DFT results

baddeleyite (ZrO2), substitutional calcium on the zirconium site (Ca_Zr), charge -1, spin 1/2, about C1 symmetry, nucleus: Zr with 7 O at 2.05 to 2.24 Å, 2.22 Å from the atom with the most spin
functional: r2SCAN on HSE06 geometries
remark: this charge is never the stable one; the isotropic part is numerically unsure by about 3 MHz; the isotropic part lacks core polarization; in a test radical the isotropic part was over 25% off the all-electron value
isotropic ⁹¹Zr HFCC: 9.21 MHz